Simulation summary

Fe5CoPd3Pt [#25] by r2SCAN meta-GGA -> crystallographic density Dx 10.59 g cm⁻³, ⟨dNN⟩ 2.586 Å, a-axis lattice constant 2.735 Å, unit cell dimension b 3.577 Å, unit-cell edge length c 13.66 Å, mean separation ⟨d⟩ between platinum and its 12 closest neighbors 2.691 Å
Rb2Au2SeTe [#38], (010) slab, 10.5 Å slab by DFT-LDA (remark: doubtful: the cells may differ in a second way, such as a distortion that only some of them made, so their differences needn't come from the stated change) -> ionisation energy 4.26 eV